Pd12Cu6Se (space group R-3) was studied in r2SCAN meta-GGA, where its shortest Pd–Pd bond length equals 2.64 angstrom, its nearest-neighbour Pd–Cu distance equals 2.65 angstrom and its nearest-neighbour Pd–Se distance equals 2.75 angstrom.
Within r2SCAN meta-GGA, MgZr3Zn2 (space group P4/mmm) is found to have a nearest-neighbour Zr–Zn distance of 2.88 angstrom and a nearest-neighbour Mg–Zr distance of 3.03 angstrom.
Within r2SCAN meta-GGA, Ca3In3Ga8 (space group Immm) is found to have a shortest Ga–Ga bond length of 2.51 angstrom, a nearest-neighbour In–Ga distance of 2.78 angstrom, a shortest In–In bond length of 3.11 angstrom and a nearest-neighbour Ca–Ga distance of 3.21 angstrom.
Within r2SCAN meta-GGA, Zr4VGa3 (space group I4/mcm) is found to have a shortest Ga–Ga bond length of 2.66 angstrom, a shortest V–V bond length of 2.66 angstrom, a nearest-neighbour V–Ga distance of 2.67 angstrom and a nearest-neighbour Zr–Ga distance of 2.85 angstrom.
Within r²SCAN+rVV10, C11H17Br2InN4OS (space group P-1) is found to have a nearest-neighbour N–In distance of 2.25 angstrom and a nearest-neighbour In–Br distance of 2.55 angstrom.
Li2RaSiS4 (space group I-42m) was studied in r2SCAN meta-GGA, where its nearest-neighbour Si–S distance equals 2.14 angstrom, its nearest-neighbour Li–S distance equals 2.57 angstrom and its nearest-neighbour Ra–S distance equals 3.23 angstrom.
Within r²SCAN+rVV10, Ti3Te4Se2 (space group P3m1) is found to have a nearest-neighbour Ti–Se distance of 2.54 angstrom and a nearest-neighbour Ti–Te distance of 2.75 angstrom.
Within r2SCAN meta-GGA, Ta2Nb3B6 (space group Cmmm) is found to have a shortest B–B bond length of 1.81 angstrom, a nearest-neighbour Nb–B distance of 2.37 angstrom and a nearest-neighbour Ta–B distance of 2.40 angstrom.